Computed values

Compound & Case & Method & Remark & Bader charge on Ge in the ground state [e] & Bader charge of Ge with the core hole (hole charge included) [e] \\
\hline
bare Ge(100) p(2×2) surface with tilted dimers & surface Ge atom (bonded to 3 Ge, and to Cl of the adsorbate; 0.5 Å below the adsorbate-free surface's top heavy atom) beside reacted ClF3 (split into Cl (on Ge) and 3 × F (on Ge)), areal coverage of 0.78 per square nanometer & r2SCAN on r2SCAN+rVV10 geometries & other products may be lower & 0.47 & 0.21 \\